First-principles data

SevenNet-0 (machine-learned potential) predicts that tetragonal TaCu3Al2 (No. 123) (remark: doubtful: it relaxed to a cell whose proportions differ from the given one's by over 8%) has a lowest optical phonon at the zone centre (negative if imaginary) of 58.75 cm⁻¹.
DFT-PBEsol predicts that orthorhombic Zn6S5Se (No. 25) has a lowest optical phonon at the zone centre (negative if imaginary) of 53.75 cm⁻¹, a mean lattice thermal conductivity at 300 K of 21.04 W/(m K) and a mean lattice thermal conductivity at 300 K with a single isotope of each element of 22.32 W/(m K).
DFT-PBEsol predicts that triclinic BaCu2GeS3Se (No. 1) (under biaxial strain of -2% in the (100) plane) has a lowest optical phonon at the zone centre (negative if imaginary) of 38.18 cm⁻¹.
DFT-r2SCAN gives tetragonal TaAu2 (No. 139) a lowest optical phonon at the zone centre (negative if imaginary) of 113.8 cm⁻¹.
PET-OMat-S (machine-learned potential) gives Mg2Cd2SSe2Te (Amm2) a lowest optical phonon at the zone centre (negative if imaginary) of 33.78 cm⁻¹.
DFT-r2SCAN predicts that In2AlBi3 (Cm) has a lowest optical phonon at the zone centre (negative if imaginary) of 26.49 cm⁻¹.
DFT-PBEsol gives monoclinic Y4AsSbBi2 (No. 10) (at the lattice parameters of Sc4AsSbBi2) a lowest optical phonon at the zone centre (negative if imaginary) of 62.42 cm⁻¹.
DFT-r2SCAN predicts that tetragonal Na2ZnSiS4 (No. 82) has a lowest optical phonon at the zone centre (negative if imaginary) of 79.83 cm⁻¹, a mean electronic relative permittivity of 4.099, a long-wavelength refractive index (mean over directions) of 2.025 and a birefringence (extraordinary less ordinary index) of -0.005.
DFT-PBEsol gives orthorhombic RbSr2TaO5 (No. 71) a lowest optical phonon at the zone centre (negative if imaginary) of 71.43 cm⁻¹, a mean electronic relative permittivity of 4.017, a mean lattice thermal conductivity at 300 K of 3.686 W/(m K), a mean lattice thermal conductivity at 300 K with a single isotope of each element of 3.695 W/(m K) and a long-wavelength refractive index (mean over directions) of 2.004.
DFT-r2SCAN predicts that scheelite-type barium tungsten oxide (+1.2% shear, axes [110] and [001]) has a lowest optical phonon at the zone centre (negative if imaginary) of 62.06 cm⁻¹.
DFT-PBEsol gives tetragonal Ag4BC (No. 123) a lowest optical phonon at the zone centre (negative if imaginary) of -35.04 cm⁻¹.
PET-OMAD-S+D3(BJ) (machine-learned potential) predicts that rhombohedral Al5PAs4 (No. 160) has a lowest optical phonon at the zone centre (negative if imaginary) of 48.90 cm⁻¹, a mean lattice thermal conductivity at 300 K of 44.95 W/(m K), a lattice thermal conductivity across the c axis at 300 K of 50.21 W/(m K) and a mean lattice thermal conductivity at 300 K with a single isotope of each element of 44.95 W/(m K).
DFT-r2SCAN gives orthorhombic MnFe2Ge3 (No. 65) a lowest optical phonon at the zone centre (negative if imaginary) of 126.0 cm⁻¹.
DFT-r2SCAN predicts that orthorhombic Nb2Pd (No. 69) (under biaxial strain of -1% in the (100) plane) has a lowest optical phonon at the zone centre (negative if imaginary) of 94.71 cm⁻¹.
DFT-PBEsol predicts that orthorhombic PbSi3CGe3 (No. 38) (at the lattice parameters of SnSi3CGe3) has a lowest optical phonon at the zone centre (negative if imaginary) of 32.65 cm⁻¹.
DFT-HSE06 gives tetragonal NiSi (nickel monosilicide) (No. 129) a lowest optical phonon at the zone centre (negative if imaginary) of 195.6 cm⁻¹.
DFT-r2SCAN gives orthorhombic BaCa3S4 (No. 65) (+1.5% shear, axes [001] and [100]) a lowest optical phonon at the zone centre (negative if imaginary) of 89.93 cm⁻¹, a mean electronic relative permittivity of 4.588 and a long-wavelength refractive index (mean over directions) of 2.142.
DFT (LDA) predicts that monoclinic KRbAl2S4 (No. 6) has a lowest optical phonon at the zone centre (negative if imaginary) of 41.56 cm⁻¹, a mean electronic relative permittivity of 3.511 and a long-wavelength refractive index (mean over directions) of 1.874.
DFT-r2SCAN gives monoclinic BaSr2Pb3S6 (No. 12) (at the lattice parameters of BaCa2Pb3S6) a lowest optical phonon at the zone centre (negative if imaginary) of 50.97 cm⁻¹, a mean electronic relative permittivity of 6.719 and a long-wavelength refractive index (mean over directions) of 2.592.
PET-MAD-S 1.6+D3(BJ) (machine-learned potential) predicts that rhombohedral Fr4ZnP2 (No. 166) has a lowest optical phonon at the zone centre (negative if imaginary) of 32.08 cm⁻¹.
DFT-r2SCAN gives trigonal In2AlN3 (No. 156) a lowest optical phonon at the zone centre (negative if imaginary) of 71.95 cm⁻¹, a mean lattice thermal conductivity at 300 K of 55.19 W/(m K), a lattice thermal conductivity across the c axis at 300 K of 61.18 W/(m K), a lattice thermal conductivity along the c axis at 300 K of 43.20 W/(m K) and a mean lattice thermal conductivity at 300 K with a single isotope of each element of 55.61 W/(m K).
SevenNet-l3i5 (machine-learned potential) gives rhombohedral VTiCN (No. 160) a lowest optical phonon at the zone centre (negative if imaginary) of 125.9 cm⁻¹.
DFT (LDA) gives hexagonal TiSe (titanium(II) selenide) (No. 187) a lowest optical phonon at the zone centre (negative if imaginary) of 278.0 cm⁻¹.
DFT-r2SCAN gives trigonal Sn2PbSi (No. 156) a lowest optical phonon at the zone centre (negative if imaginary) of 23.45 cm⁻¹.